Computed values

We ran r²SCAN+rVV10 on a C atom (bonded to F, and to 3 Si of the surface) of intact adsorbed CF on bare CoSi2(111), ending in a Si-Co-Si trilayer (coverage 0.91 per nm²) (remark: at best metastable, as a reacted form is lower; a bond of the surface opens) and found that its bond length C-F is 1.39 Å, its shortest bond length C-Si (to the surface) is 1.99 Å, its longest bond length C-Si (to the surface) is 2.01 Å and its height above the adsorbate-free surface's top heavy atom is 0.8 Å.

We ran r²SCAN+rVV10 on a C atom (bonded to 3 F and C; one of 2 alike) of gaseous (hexafluoroacetylacetonato)(vinyltrimethylsilane)copper (Cu(hfac)(vtms)) (isolated molecule) and found that its bond length C-F is 1.34 Å and its bond length C-C is 1.54 Å.

We ran r²SCAN+rVV10 on a C atom (bonded to F and 2 C, and to Cu of the surface; one of 2 alike) of intact adsorbed hexafluorobutadiene on adsorbate-free Cu(111) (coverage 1.14 per nm²) and found that its bond length C-F is 1.35 Å, its shortest bond length C-C is 1.37 Å, its longest bond length C-C is 1.50 Å, its bond length C-Cu (to the surface) is 2.42 Å and its height above the adsorbate-free surface's top heavy atom is 2.3 Å.